DFT results

B–F bond scission of BF* to B* + F* over Ir(211) was studied in harmonic transition-state theory on optB88-vdW//rev-vdW-DF2 (remark: the same calculation in rev-vdW-DF2 missed its lab check on barriers; the barrier may be too low, as DFT didn't follow the whole path), where its log10 of the forward rate constant in s⁻¹ (200 °C) equals -5.0, its log10 of the forward rate constant in s⁻¹ (300 °C) equals -2.0, its log10 of the forward rate constant in s⁻¹ (400 °C) equals 0.2 and its log10 of the backward rate constant in s⁻¹ (300 °C, per site at unit coverages) equals 6.6.
the reaction Ru(Cp)* + O* → Ru* + cyclo[CH(O)CHCHCHCH]* on Ru(10-11) was studied in harmonic transition-state theory on r²SCAN+rVV10//rev-vdW-DF2 (remark: the same calculation in rev-vdW-DF2 missed its lab check on barriers; the path may rise further; a lower path, on which other bonds change too, may exist; only an estimate, as no saddle converged), where its log10 of the forward rate constant in s⁻¹ (200 °C, per site at unit coverages) equals -14.9, its log10 of the forward rate constant in s⁻¹ (300 °C, per site at unit coverages) equals -10.3, its log10 of the forward rate constant in s⁻¹ (400 °C, per site at unit coverages) equals -7.1 and its log10 of the backward rate constant in s⁻¹ (300 °C, per site at unit coverages) equals 0.8.
Al(acac)* → Al* + acac* on the Mo(111) surface (acac: acetylacetonate) was studied in harmonic transition-state theory on RPBE//rev-vdW-DF2 (remark: DFT didn't follow the whole path), where its log10 of the forward rate constant in s⁻¹ (200 °C) equals 4.9, its log10 of the forward rate constant in s⁻¹ (300 °C) equals 6.4, its log10 of the forward rate constant in s⁻¹ (400 °C) equals 7.4 and its log10 of the backward rate constant in s⁻¹ (300 °C, per site at unit coverages) equals 5.5.
Within harmonic transition-state theory on rev-vdW-DF2, the reaction Si2H6* + Cl* → SiH3SiH2* + HCl* on Rh(111) precovered with 6.0 Cl per nm² (cell cross-section 1.01 nm^2) (remark: this method missed its lab check on clean surfaces' barriers; it may split as it lands; the path may rise further; only an estimate, as no saddle converged) is found to have a log10 of the forward rate constant in s⁻¹ (200 °C, per site at unit coverages) of 8.3, a log10 of the forward rate constant in s⁻¹ (300 °C, per site at unit coverages) of 8.8 and a log10 of the forward rate constant in s⁻¹ (400 °C, per site at unit coverages) of 9.1.
Within harmonic transition-state theory on r²SCAN+rVV10//rev-vdW-DF2, NiSi(111), Ni/Si-terminated: cyclo[C(CH2CH3)(SiCl2)CHCHCHCH]* → cyclo[C(CH2CH3)(SiCl)CHCHCHCH]* + Cl* (remark: the same calculation in rev-vdW-DF2 missed its lab check on barriers; the saddle has no imaginary mode on a rigid slab; the barrier may be too low, as DFT didn't follow the whole path) is found to have a log10 of the forward rate constant in s⁻¹ (200 °C) of 10.6, a log10 of the forward rate constant in s⁻¹ (300 °C) of 10.9 and a log10 of the forward rate constant in s⁻¹ (400 °C) of 11.2.
*SiCl3N(CH3)2 → *SiCl2N(CH3)2 + *Cl on TaSi2(10-12) (Si-terminated) was studied in harmonic transition-state theory on RPBE//rev-vdW-DF2 (remark: the reactant is unbound in this method, so this means little), where its log10 of the forward rate constant in s⁻¹ (200 °C) equals 1.4, its log10 of the forward rate constant in s⁻¹ (300 °C) equals 3.2 and its log10 of the forward rate constant in s⁻¹ (400 °C) equals 4.4.
Within harmonic transition-state theory on optB88-vdW//rev-vdW-DF2, the reaction Al(CH3)ClF* → Al(CH3)F* + Cl* on Al/Ir-terminated IrAl(110) (remark: the same calculation in rev-vdW-DF2 missed its lab check on barriers) is found to have a log10 of the forward rate constant in s⁻¹ (200 °C) of 9.1, a log10 of the forward rate constant in s⁻¹ (300 °C) of 9.8, a log10 of the forward rate constant in s⁻¹ (400 °C) of 10.2, a log10 of the backward rate constant in s⁻¹ (300 °C, per site at unit coverages) of 10.2 and a log10 of the reaction probability per collision from the gas (300 °C) of 0.0.
Within harmonic transition-state theory on r²SCAN+rVV10//rev-vdW-DF2, the reaction Mo(NH)F3* + H* → Mo(NH)F2* + HF* on Mo/N-terminated β-Mo2N(001) (remark: the same calculation in rev-vdW-DF2 missed its lab check on barriers) is found to have a log10 of the forward rate constant in s⁻¹ (200 °C, per site at unit coverages) of -11.8, a log10 of the forward rate constant in s⁻¹ (300 °C, per site at unit coverages) of -7.3, a log10 of the forward rate constant in s⁻¹ (400 °C, per site at unit coverages) of -4.1 and a log10 of the backward rate constant in s⁻¹ (300 °C, per site at unit coverages) of 9.6.
Within harmonic transition-state theory on r²SCAN+rVV10//rev-vdW-DF2, CH3C(N)NCH(CH)CH2* → CH3C(N)N* + CH2CHCH* on Al/Co-terminated CoAl(110) (remark: the same calculation in rev-vdW-DF2 missed its lab check on barriers; the slab's lower magnetic state isn't used) is found to have a log10 of the forward rate constant in s⁻¹ (200 °C) of 6.8, a log10 of the forward rate constant in s⁻¹ (300 °C) of 8.0, a log10 of the forward rate constant in s⁻¹ (400 °C) of 8.8 and a log10 of the backward rate constant in s⁻¹ (300 °C, per site at unit coverages) of 4.0.
the formation of Ti(NH)* and HN(CH3)2* from Ti(HN(CH3)2)(NH)* on TiN(100) terminated by both N and Ti atoms was studied in harmonic transition-state theory on RPBE//rev-vdW-DF2, where its log10 of the forward rate constant in s⁻¹ (200 °C) equals 2.1, its log10 of the forward rate constant in s⁻¹ (300 °C) equals 3.9, its log10 of the forward rate constant in s⁻¹ (400 °C) equals 5.2 and its log10 of the backward rate constant in s⁻¹ (300 °C, per site at unit coverages) equals 10.0.
the surface reaction SiHOC(CH3)(CHC(CH3)(O))_ads → acac_ads + SiH_ads on Co(0001) (acac: acetylacetonate) was studied in harmonic transition-state theory on RPBE//rev-vdW-DF2, where its log10 of the forward rate constant in s⁻¹ (200 °C) equals 4.6, its log10 of the forward rate constant in s⁻¹ (300 °C) equals 6.0, its log10 of the forward rate constant in s⁻¹ (400 °C) equals 7.0 and its log10 of the backward rate constant in s⁻¹ (300 °C, per site at unit coverages) equals 7.6.
Within harmonic transition-state theory on optB88-vdW//rev-vdW-DF2, the surface reaction W(OH)F4_ads → WOF4_ads + H_ads on single-crystal W(110) (remark: the same calculation in rev-vdW-DF2 missed its lab check on barriers) is found to have a log10 of the forward rate constant in s⁻¹ (200 °C) of 6.6, a log10 of the forward rate constant in s⁻¹ (300 °C) of 7.6, a log10 of the forward rate constant in s⁻¹ (400 °C) of 8.4 and a log10 of the backward rate constant in s⁻¹ (300 °C, per site at unit coverages) of 0.2.